Calculated properties

When the reaction Zr(CH3CH(CH2)CH3)Br3* → ZrBr3* + CH3CH(CH2)CH3* on Al-terminated D023-ZrAl3(110) is calculated with RPBE//rev-vdW-DF2 (remark: this method puts whole depositions too far uphill), the ΔE of reaction with adsorbates at infinite separation is -0.04 eV.

We ran RPBE//rev-vdW-DF2 on dmap release from adsorbed Al(dmap)I2, Al(dmap)I2* → AlI₂* + dmap*, on Al-terminated NiAl(100) (dmap: 1-dimethylamino-2-propoxide) (remark: this method puts whole depositions too far uphill; an adsorbate has partly split) and found that its ΔE of reaction with adsorbates at infinite separation is 0.04 eV.

When the reaction Hf(N(CH3)2)(NH3)(Cp)* → Hf(HN(CH3)2)(NH2)(Cp)* on Hf/N-terminated HfN(100) is calculated with r2SCAN+rVV10//rev-vdW-DF2 (remark: this method puts whole depositions too far uphill), the ΔE of reaction with adsorbates at infinite separation is -0.12 eV.

We ran rev-vdW-DF2 on the reaction Ta(NH)I3* → TaNI3* + H* on N-terminated ε-TaN(10-11) (remark: this method puts whole depositions too far uphill; a pose with a barely broken bond is lower) and found that its ΔE of reaction with adsorbates at infinite separation is -1.97 eV.